At the PBEsol (partly with r²SCAN force constants) + T-matrix and Boltzmann transport level, Hᵢ in gallium phosphide (GaP) (charge -1, no free-carrier scattering, 1e20 defects/cm³) (remark: the same calculation in r2SCAN missed its lab check on dopants that give free carriers; the defect's scattering is probably a little low) shows a mode-averaged phonon-defect scattering rate at ν = 0.5 THz of 0.027 ns⁻¹, a mode-averaged phonon-defect scattering rate at ν = 1 THz of 0.91 ns⁻¹, a mode-averaged phonon-defect scattering rate at ν = 1.5 THz of 140 ns⁻¹, a mode-averaged phonon-defect scattering rate at ν = 2 THz of 44 ns⁻¹ and a mode-averaged phonon-defect scattering rate at ν = 3 THz of 49 ns⁻¹.